Computed values

## orthorhombic Cu2GeSe3 (space group Imm2), B substituting for Ge, 1 in 5
r²SCAN results
lattice constant a: 3.873 Å
lattice constant b: 11.61 Å
lattice constant c: 5.552 Å
mean distance from the doped site to its 4 nearest neighbours: 2.117 Å
change in volume per atom: -3.594 %

## Ta2Nb (space group I4/mmm), (100)-oriented surface, 9.8 Å thick
r²SCAN results
work function: 3.70 eV

## CsHg2GaTe4 (space group I222), (001)-oriented surface, 14.1 Å thick
GGA-PBEsol results
ionization energy: 5.29 eV

## TiNb5Al2C4 (space group P-3m1)
HSE06 results
density of states within about 0.4 eV of the Fermi level: 0.233 states/eV per atom

## Ta3Nb4Co6 (space group R-3m)
PET-OMat-S (machine-learned potential) results
volume: 14.4 Å³/atom

## TaRuPtPd (space group Pmmm), Pd_Pt^0 center, periodic cell with 32 atoms
HISS results
density of states within about 0.4 eV of the Fermi level: 0.427 states/eV per atom

## cubic Laves phase UAl2, Sc_U center, 1 in every 8 substituted
HSE06 results
remark: doubtful: the cells may be in different spin or electronic states, so their differences needn't come from the stated change
density of states within about 0.4 eV of the Fermi level: 0.550 states/eV per atom
spin polarisation near the Fermi level: 17.78 %
net spin moment of the cell: 20.3 μB
largest spin moment on one atom: 2.553 μB

## Sr2Ca2Pt2Pd (space group R3m)
vdW-DF-C09 results
density of states within about 0.4 eV of the Fermi level: 0.305 states/eV per atom
energy of mixing from Ca4Pt2Pd and Sr4Pt2Pd in the R-3m structure: 20.71 meV/atom

## Ta4Se3S3 (space group Pm)
GGA-PBEsol results
volume: 18.3 Å³/atom

## Ca2Cu4PtGe3 (space group C222), Al substituting for Ge (4-fold site), 1 in 9
BEEF-vdW results
density of states within about 0.4 eV of the Fermi level: 0.414 states/eV per atom

## LaCrF6 (space group Fm-3m), O_F center, 1 in every 24 substituted
PBEsol+U results
net spin moment of the cell: 11 μB
largest spin moment on one atom: 2.817 μB

## Ag2CuPS4 (space group I-4), (100)-oriented surface, 13.8 Å thick
GGA-PBEsol results
electron affinity: 4.30 eV

## Ba5Ta4O15 (space group P-3m1), Cd substituting for Ta (3-fold site), 1 in 4
r2SCAN+rVV10 results
net spin moment of the cell: 3 μB
largest spin moment on one atom: 0.947 μB

## LaRuSbO6 (space group P312), (11-20)-oriented surface, 5.3 Å thick
N12 results
net magnetic moment: 0.22 μB/atom

## GaAl2PSb2 (space group P3m1)
HSE06 results
calculated widest gap near the Fermi level: 0.256 eV
calculated gap between filled and empty levels: 0.256 eV

## Li2AgI3 (space group Cmc2_1)
MACE-MPA-0+D3(BJ) (machine-learned potential) results
transverse speed of sound in a polycrystal: 0.936 km/s
elastic Debye temperature: 99.21 K